Within r2SCAN+rVV10, one Kr atom in non-crystalline HfAl₂O₅ (at one cell's bottleneck, in a ring of 5 Al and 5 O atoms, centred 1.17 Å from the nearest atom of the undisturbed glass, closest contact Kr to Al 2.48 Å, at the transition state) (remark: a learned potential made the glass; bonds of the glass change; a lower path may be missing) is found to have a Bader topological charge of Kr of -0.05 e, a largest atomic displacement u_max (glass atoms only) of 1.83 angstrom, a strain energy E_strain of the host glass of 3.57 eV and a residual strain energy after gas removal of 0.46 eV.